First-principles data

At the r2SCAN+rVV10 level, the reaction O-H* + GaCl3 → O-GaCl2* + HCl on amorphous HfO2 surface with an OH density of 6.7 nm⁻² (in-plane cell area 1.19 nm²) (remark: one patch of a glass that a learned potential made) shows a final-state (FS) bond length of the new Ga–O bond of 1.84 Å.